In the lab, LaAlO3 (R-3c) shows a band gap of 5.6 eV (perovskite). With vdW-DF2, we obtain for rhombohedral LaAlO3 in R-3c a theoretical E$_{gap}$ of 3.98 eV.